Q: What does r²SCAN+rVV10 give for a B atom (in C4H10BO2; bonded to 2 O, and to O of the surface) of the adsorbed product of the step O-H* + B(OEt)3 → O-B(OEt)2* + EtOH on (101) face of alpha-cristobalite SiO2 carrying 4.9 hydroxyls per square nanometre as single silanols (adsorbed at an areal density of 0.61/nm²) (remark: the product may have lower forms)?
A: The shortest bond length B-O is 1.35 Å, the longest bond length B-O is 1.37 Å, the bond length B-O (to the surface) is 1.37 Å and the height above the adsorbate-free surface's top heavy atom is 0.9 Å.